DFT results

Cd3MnS3Se (Amm2) / HSE06 hybrid DFT / calculated band gap 1.90 eV
SrMg2Ti2O7 (P1) / DD-RSH-CAM / calculated band gap 5.12 eV
C6H20Cl2N2O10 (C2/c) / DFT-LDA / calculated band gap 5.84 eV
Ag2Al (I4/mmm) / GGA-PBEsol / calculated band gap 0.00 eV
C10H12P2O4 (P-1), at 2 GPa / HSEsol / calculated band gap 4.39 eV
intermetallic Y2TaNbSn2 (P-4m2) / HISS / calculated band gap 0.00 eV
Mg3BeN2O (P4/mmm) / PBE0 / calculated band gap 3.07 eV
PuSn3 (Pm-3m) / DFT-LDA (remark: not the ground state) / calculated band gap 0.00 eV
C18H10F6 (P-1), external pressure of 6 GPa / DD-PBE0 / calculated band gap 1.82 eV
Co3RuAl4 (Im-3m) / GGA-PBEsol / calculated band gap 0.00 eV
CaSe2 (C2/c) / GGA-PBEsol (remark: doubtful: the gap is so narrow that the bands may be crossed or inverted) / calculated band gap 0.14 eV
Cu2ZnSnS2Se2 (C2) / DFT-LDA / calculated band gap 0.00 eV